crystal & space group & method & dimensionless e-ph coupling constant \\
\hline
BeHo5S4 & I4/m, no. 87 & linear response in r2SCAN & 0.23 \\
CHf2S MAX phase & P63/mmc, no. 194 & linear response in r2SCAN & 0.16 \\